DFT results

With DFT (LDA), we obtain for Sb4Se2S (R-3m) (at 1.5 GPa) a theoretical VBM–CBM gap of 0.00 eV. With DFT-PBEsol, we obtain for rhombohedral RbCrSe$_{2}$ (R3m, No. 160) a volume per atom of 25.7 A^3/atom. Calculations on orthorhombic Zr$_{6}$Cr$_{3}$Ir$_{2}$Pt (Cmmm, No. 65) with DFT-r2SCAN yield a ρ of 10.02 g/cm3, a ⟨d$_{NN}$⟩ of 2.829 Å, a cell length a of 4.658 Å, a length of lattice vector b of 13.97 Å, a c of 6.531 Å and a mean separation ⟨d⟩ between platinum and its 14 closest neighbors of 3.043 Å. With DFT-r2SCAN, we obtain for Zr2TiMo3N6 (P312) a D(E) averaged from about 0.4 eV below to about 0.4 eV above E$_{F}$ of 0.333 states/eV per atom.